DFT results

formula, space group, case, functional, result, measured
GaCuSTe, I2_12_12_1, ε_biax = -2.4% in the (010) plane, PBE+D3(BJ), "energy relative to the unstrained cell 5.582 meV/atom; mean in-plane stress, positive in tension -1.855 GPa", -
intermetallic HfW, Pm-3m, -, GGA-PBE, density of states within about 0.2 eV of the Fermi level 1.567 states/eV per atom; mean Fermi velocity 5.008 10⁵ m/s, -
yttrium scandium indium nitride (YScInN3), C2/m, -, r²SCAN, formation energy -1.36 eV per atom, -
barium titanium oxide (BaTiO3), C222_1, uniaxial strain ∥ [001]: +1.5%, GGA-PBE, lattice constant a 5.844 Å; lattice constant b 9.978 Å; lattice constant c 14.35 Å; density 5.552 g/cm³; mean distance to the nearest neighbour 2.083 Å; shortest distance from O to its first shell of neighbours 1.854 Å, "unstrained BaTiO3 (P4mm): density = 5.9 g/cm³ (single crystal, given as specific gravity)"